Simulation summary

With r2SCAN+U, we obtain for orthorhombic ZnInMoO4 in Imma an upper limit of the phonon spectrum of 633 1/cm, a frequency of the highest longitudinal optical (LO) mode at the Γ point of 613 1/cm, a mean phonon frequency of 335 1/cm, a first-moment Debye temperature of 643 K, a largest gap in the vibrational density of states (VDOS) of 32 1/cm and a zero-point vibrational energy (ZPVE) of 62.3 meV atom⁻¹.
With r2SCAN+rVV10, we obtain for matlockite-type barium fluoride iodide an upper limit of the phonon spectrum of 309 1/cm, a frequency of the highest longitudinal optical (LO) mode at the Γ point of 309 1/cm, a mean phonon frequency of 127 1/cm, a first-moment Debye temperature of 244 K, a largest gap in the vibrational density of states (VDOS) of 51 1/cm and a zero-point vibrational energy (ZPVE) of 23.6 meV atom⁻¹.
Calculations on monoclinic nickelous oxalate in P21/c with r2SCAN+U yield an upper limit of the phonon spectrum of 1750 1/cm, a frequency of the highest longitudinal optical (LO) mode at the Γ point of 1750 1/cm, a mean phonon frequency of 628 1/cm, a first-moment Debye temperature of 1204 K, a largest gap in the vibrational density of states (VDOS) of 402 1/cm and a zero-point vibrational energy (ZPVE) of 116.7 meV atom⁻¹.
Calculations on Rb2SeO4 in Pnma with DFT-r2SCAN yield an upper limit of the phonon spectrum of 909 1/cm, a frequency of the highest longitudinal optical (LO) mode at the Γ point of 909 1/cm, a mean phonon frequency of 302 1/cm, a first-moment Debye temperature of 579 K, a largest gap in the vibrational density of states (VDOS) of 405 1/cm and a zero-point vibrational energy (ZPVE) of 56.1 meV atom⁻¹.